Simulation summary

Crystal	Space group	System	Method	Remark	Result
the reaction WO2Cl2(g) + 12 SiHCl3(g) → WSi2(s) + 8 SiCl4(g) + 2 SiCl3OH(g) + 5 H2(g)	-	-	optB88-vdW//rev-vdW-DF2	this method missed its lab check, putting depositions too far uphill	electronic reaction energy ΔE<sub>r</sub> -2.68 eV; ΔG<sub>rxn</sub> (200 °C, each gas at 1 bar) -2.79 eV; ΔG<sub>rxn</sub> (300 °C, each gas at 1 bar) -2.82 eV; ΔG<sub>rxn</sub> (400 °C, each gas at 1 bar) -2.84 eV
gas-phase reaction ZrMe(OMe)3 → ZrMe(OMe)2 + OMe	-	-	a collision-limit estimate on PBE0-D3(BJ)	not checked against measurements	upper-limit estimate of log10(k<sub>∞</sub> / s⁻¹) at T = 200 °C -32.5; upper-limit estimate of log10(k<sub>∞</sub> / s⁻¹) at T = 300 °C -23.4; upper-limit estimate of log10(k<sub>∞</sub> / s⁻¹) at T = 400 °C -17.0
Ti(SiH<sub>3</sub>)Cl<sub>2</sub>⁻ + Cl dissociation channel of electron attachment to an isolated Ti(SiH<sub>3</sub>)Cl<sub>3</sub> molecule	-	-	r²SCAN-D4//ωB97X-D3(BJ)	not checked against measurements	0 K thermochemical limit for the reaction 2.41 eV
fluorine-covered α-cristobalite SiO<sub>2</sub>(101) at 4.9 F atoms/nm²	-	etch step (*O)3SiF + Cl(g) → (*O)2SiClF + *O• (Cl• breaking the Si-O back bond, from the Si side), 1.63 nm² cell	RPBE//r²SCAN+rVV10	r2SCAN+rVV10 missed its lab check on barriers; a lower path may exist; semilocal DFT tends to lower or remove radicals' barriers; without the halogen atom's spin-orbit coupling	energy of the transition state with respect to the infinitely separated reactants 1.28 eV
bare C54-TiSi2(001)	-	etch step HCl(g) → Cl (on 1 Ti) + H (on 1 Si and 1 Ti) (HCl breaking its H-Cl bond), 1.57 nm² cell	RPBE//r²SCAN+rVV10	not checked against measurements; the surface is metastable, as it has a lower form	E<sub>ads</sub> before reaction (negative = bound) -0.09 eV; reaction energy referenced to the separated reactants -1.44 eV
freestanding HfO<sub>2</sub> membrane with (001) faces and 8 cation layers, derived from the polar oIII polymorph (Pca2_1)	-	polar axis c, with 2 H2O taken up on each face per 26 Å² cell, faces named by its polarization as cut	HSE06 on r²SCAN+rVV10 geometries	not checked against measurements	bulk energy of the parent phase with respect to monoclinic P21/c bulk 72.4 meV per cation
amorphous indium zinc oxide with an atomic In:Zn ratio of 1:3	-	O atom (neighbours Zn at 2.01 Å (which has 4 O), Zn at 2.03 Å (4 O), Zn at 2.06 Å (5 O), In at 2.24 Å (4 O), Zn at 2.29 Å (5 O); 3.38 Å from the defect) at an O vacancy (charge +1; the missing O was bonded to 2 In and 2 Zn; nearest metals In at 1.8 Å, Zn at 2.3 Å, In at 2.6 Å, Zn at 3.2 Å and Zn at 3.3 Å)	HSE06 on r²SCAN geometries	a learned potential made the glass; it may ionize in a larger cell; this form is never the stable one in HSE06	s contribution to the local spin moment in the PAW sphere 0.005 electrons; p-projected spin density integrated over the atomic PAW sphere 0.036 electrons
gas-phase ion-pair formation e⁻ + NEt2 → CH3CH2NCH2⁺ + CH3⁻ + e⁻	-	parent molecule: diethylaminyl radical	r²SCAN-D4//ωB97X-D3(BJ)	not checked against measurements	0 K thermochemical limit for the reaction 9.76 eV
a free-standing (011) film of 8 cation layers cut from monoclinic (P21/c) Hf0.5Zr0.5O2	-	Hf and Zr in alternate planes, with 3 H2O taken up on each face per 38 Å² cell	one-shot HSE06 on r²SCAN+rVV10 orbitals and geometries	not checked against measurements; sensitive to the arrangement of H; the k-mesh can miss a band edge	higher of the two faces' vacuum levels minus the valence band edge energy 6.75 eV; ionization energy of the surface with the lower vacuum level 6.70 eV; electron affinity of the surface with the higher vacuum level 1.12 eV; electron affinity (E<sub>vac</sub> − E<sub>C</sub>), lower-E<sub>vac</sub> surface 1.07 eV; computed bandgap energy (counting any surface states) 5.63 eV
cubic ZnTe	-	C in an interstitial position (C<sub>i</sub>)	HSE06	a lower state may be missing; a charge may not be stable; this method missed its lab check	lowest thermodynamically stable charge state -2 e
m-HfO<sub>2</sub>(001) on a-SiO<sub>2</sub>	-	O atom (bonded to 1 Si at 1.62 Å and 2 Hf at 2.12 to 2.23 Å; at the interface) in a stack	r²SCAN ΔSCF on HSE06 geometries	atoms' shifts narrowly missed their lab check; one small model of the interface	O 1s XPS chemical shift from the mean line in the interior of the monoclinic HfO<sub>2</sub> layer 0.62 eV
clean (100)-oriented TiN surface	-	reaction RuO4 → RuO3* + O* at a full inhibitor layer of trimethoxy(propyl)silane (bound by Si(nPr)(OMe)3 → SiC5H13O2* + CH3O*; 1.7 per nm²), 1.78 nm² cell	rev-vdW-DF2//r²SCAN+rVV10	not checked against measurements; an unconfirmed saddle; other bonds change too	energy of the transition state with respect to the separated reactants -9.92 eV; change in transition-state energy due to the inhibitor (inhibited − uninhibited, most favorable site on each) -4.30 eV
Cu	No. 225	Cl bound to a monovacancy	r²SCAN	not checked against measurements; the small cell strains the interstitial, raising its energy	log10 of the vacancy concentration per host atom required to trap 50% of the Cl at 100 °C -49.5; log10 of the vacancy concentration per host atom required to trap 50% of the Cl at 400 °C -28.0; log10 of the vacancy concentration per host atom required to trap 50% of the Cl at 800 °C -18.1
gaseous SF	-	-	PBE0-D3(BJ)	-	electric dipole moment 0.71 D; HOMO energy, E<sub>HOMO</sub> -7.27 eV; computed H-L gap 2.90 eV; zero-point energy (ZPE) 5.1 kJ/mol; standard molar entropy at 298 K 225 J/(mol K); harmonic vibrational frequency of the most intense IR band 858 cm⁻¹
isolated system of one neutral lithium atom and one neutral gallium atom	-	lowest electronic state found, positive if the Ga end is positive	scalar-relativistic r²SCAN	-	dipole moment at a separation of 1.3 Å -2.12 D; dipole moment at a separation of 1.4 Å -2.15 D; dipole moment at a separation of 1.5 Å -2.23 D; dipole moment at a separation of 1.6 Å -2.37 D; dipole moment at a separation of 1.8 Å -2.76 D; dipole moment at a separation of 2 Å -3.63 D
an isolated pair of neutral F and Cr atoms	-	lowest electronic state found, the interaction energy over the bare nuclei's repulsion	scalar-relativistic r²SCAN	not checked against measurements	screening function Φ(R = 0.4 Å) 0.118; screening function Φ(R = 0.45 Å) 0.0945; screening function Φ(R = 0.5 Å) 0.0745; screening function Φ(R = 0.6 Å) 0.0466; screening function Φ(R = 0.7 Å) 0.0302; screening function Φ(R = 0.8 Å) 0.0203
amorphous In-Zn oxide (In:Zn = 1:1)	-	In atom (bonded to 4 O and 1 H; to 5 O without the defect; 2.22 Å from the defect) at an O vacancy holding two H (charge 0; as two H on metals; the missing O was bonded to 4 In; nearest metals In at 2.1 Å, In at 2.2 Å, In at 2.2 Å, In at 2.3 Å and Zn at 3.5 Å)	HSE06 on r²SCAN geometries	such values missed their lab check, which had only other elements; a learned potential made the glass	¹¹⁵In quadrupolar coupling constant C_Q -176 MHz
c-Si	-	substitutional Cd (CdSi), charge +1, spin 3/2, about Td symmetry, nucleus: Cd with 4 Si at 2.58 Å, part of the defect and with the most spin	HSE06	the isotropic part lacks core polarization	isotropic hyperfine parameter a(¹¹¹Cd) 185 MHz; axial part (A∥ − a<sub>iso</sub>)/2 of the cadmium-111 hyperfine interaction 0.00 MHz
monoclinic Ga<sub>2</sub>O<sub>3</sub>	-	Zn substitutional on Ga (ZnGa), charge -1, on the Ga site with 6 O at 1.94 to 2.07 Å	r²SCAN	-	average Bader charge of 3 O atoms 2.0 Å from the defect center -1.29 e; QTAIM charge of a single O atom 2.1 Å away from the defect centre -1.30 e; average Bader charge of 2 O atoms 2.2 Å from the defect center -1.30 e; average Bader charge of 2 Ga atoms 3.0 Å from the defect center 2.00 e; average Bader charge of 2 Ga atoms 3.1 Å from the defect center 2.00 e; QTAIM charge of a single Ga atom 3.2 Å away from the defect centre 1.91 e
initially bare bixbyite-type Y<sub>2</sub>O<sub>3</sub>(111) after O → 2 Cl exchange at 3.1 O sites per nm²	-	1.94 nm² cell	HSE06//r²SCAN+rVV10	a rebuilt layer, which a real surface needn't reach	highest occupied state of the slab's upper half relative to the vacuum level -8.33 eV; LUMO level of the upper half of the slab relative to vacuum -2.54 eV
Al(CH<sub>3</sub>CH(CH<sub>2</sub>)CH<sub>3</sub>)I2* → Al(CH<sub>3</sub>CH(CH<sub>2</sub>)CH<sub>3</sub>)I* + I* on the Al-terminated Al<sub>3</sub>Ti(110) surface	-	-	harmonic transition-state theory on optB88-vdW//rev-vdW-DF2	the same calculation in rev-vdW-DF2 missed its lab check on barriers	log10 of the reverse rate constant in s⁻¹ at 300 °C, per site at unit coverages 11.9; reactive sticking coefficient at 300 °C (log10) 0.0
Zn-Si co-doped wurtzite AlN with 16.7% Zn and 16.7% Si on the cation sites	-	stress-free, one quasi-random Al32Zn8Si8N48 cell, single domain	PBEsol	not checked against measurements	piezoelectric coefficient e<sub>33</sub> 1.26 C/m2; piezoelectric coefficient e<sub>31</sub> -0.56 C/m2; piezoelectric coefficient e<sub>15</sub> -0.34 C/m2; e31,f piezoelectric coefficient of a substrate-clamped film -0.92 C/m2
surface reaction MoHO<sub>2</sub>Cl_ads → MoO<sub>2</sub>Cl_ads + H_ads on single-crystal Mo(110)	-	-	rev-vdW-DF2	this method missed its lab check; the barrier may be too low, as DFT didn't follow the whole path	E<sub>a</sub> from the adsorbed reactant 0.44 eV
polar Pca2₁ phase of Hf<sub>0.5</sub>Zr<sub>0.5</sub>O<sub>2</sub> with 6.25 cat.% Ti	-	(111) film at +1% biaxial strain, one quasi-random Hf15Zr15Ti2O64 cell	r²SCAN+rVV10	-	volume per cation 33.62 Å³; mean polar off-site displacement of the anion sublattice from fluorite 0.267 Å; (σ<sub>xx</sub> + σ<sub>yy</sub>)/2 with z along the plane normal, tensile positive 3.0 GPa
beta-Si<sub>3</sub>N<sub>4</sub>	No. 176	Au in an interstitial position (Au<sub>i</sub>), net spin 0 μB at charge +1 and 1 μB at charge 0	HSE06 + one-dimensional multiphonon theory	other routes probably dominate; such values missed their lab check badly, and real capture can be far faster	direct multiphonon electron capture cross-section at 300 K, charge state +1 3.9e-19 cm²; direct multiphonon electron capture cross-section at 150 K, charge state +1 4.1e-19 cm²; direct multiphonon electron capture cross-section at 450 K, charge state +1 6.8e-19 cm²; C<sub>n</sub> (300 K, direct multiphonon capture, defect charge q = +1 before capture) 5.5e-12 cm³/s; activation energy of the electron capture cross-section near 300 K, charge state +1 0.02 eV; direct MPE hole capture cross section at 300 K (initial charge 0) 4.1e-24 cm²
bare InP(110) following hydrogen adsorption, 4.1 × 10¹⁴ cm⁻² H added	-	removal of one surface atom as PH3(g), 1.47 nm² cell	rev-vdW-DF2//r²SCAN+rVV10	not checked against measurements; an upper bound	ΔE<sub>rem</sub> (minimum over sites found, any ligands supplied by the surface) 0.99 eV
the reaction AlCl3I* → AlCl2I* + Cl* on Al/Sc-terminated Al3Sc(111)	-	-	harmonic transition-state theory on RPBE//rev-vdW-DF2	-	base-10 logarithm of the forward reaction rate constant in s⁻¹ at 200 °C 8.8; base-10 logarithm of the forward reaction rate constant in s⁻¹ at 300 °C 9.5; base-10 logarithm of the forward reaction rate constant in s⁻¹ at 400 °C 9.9; log10 of the reverse rate constant in s⁻¹ at 300 °C, per site at unit coverages 4.0
gaseous TaClBr⁻	-	triplet, anion of: bromochlorotantalum	ωB97X-D3(BJ)	a ground state's spin is unsure	zero-point energy 0.041 eV
gas-phase dissociative electron attachment e⁻ + SnMe3(SiH3) → SnMe3 + SiH3⁻	-	-	r²SCAN-D4//ωB97X-D3(BJ)	not checked against measurements	0 K thermochemical limit for the reaction 1.39 eV
isolated Ru adatom at the B-type step of Ru(0001), triangular microfacet, with every third step-edge site occupied by Ag	-	-	transition-state theory on RPBE with PBEsol's prefactor	the same calculation in r2SCAN+rVV10 missed its lab check on barriers; the adatom is metastable, as it's lower once it enters or rearranges the surface; functionals disagree on its spin; the added element's arrangement is assumed	single-path hop rate of a step-attached adatom along the step foot at 25 °C 0.0016 s⁻¹; single-path hop rate of a step-attached adatom along the step foot at 100 °C 1.7 s⁻¹; single-path hop rate of a step-attached adatom along the step foot at 250 °C 4800 s⁻¹; single-path hop rate of a step-attached adatom along the step foot at 400 °C 390000 s⁻¹
an isolated pair of neutral He and Cl atoms	-	lowest electronic state found, classical scattering by the repulsive part of the potential, Cl striking He at rest, by laboratory energy	scalar-relativistic r²SCAN	not checked against measurements	nuclear stopping cross-section S<sub>n</sub>(E) at E = 986 eV 202 eV Å²; nuclear stopping cross-section S<sub>n</sub>(E) at E = 2957 eV 289 eV Å²; nuclear stopping cross-section S<sub>n</sub>(E) at E = 9857 eV 319 eV Å²; nuclear stopping cross-section S<sub>n</sub>(E) at E = 29570 eV 277 eV Å²
unimolecular gas-phase decomposition of Au(PH<sub>3</sub>) to Au + PH<sub>3</sub>	-	-	r²SCAN-D4//ωB97X-D3(BJ)	not checked against measurements	BDE at 0 K 1.18 eV